r2SCAN ΔSCF on r2SCAN+rVV10 geometries run on fluorinated m-HfO2(-111) at a coverage of 18.3 F atoms nm⁻², surface Hf atom (bonded to 5 F and 3 O; 2.0 Å below the adsorbate-free surface's top heavy atom) beside intact adsorbed SiMe3(OMe), adsorbate coverage of 0.76 per nm² (remark: its lab check passed, but had no case like this; the surface is metastable, as it has a lower form; its calibration, in a metal, may not carry over; a bond of the surface opens; less sure for a transition metal in a compound) finished: E_B(Hf 4f7/2) (adsorbate-free surface E_vac = 0, calibrated to one experimental line) = 24.58 eV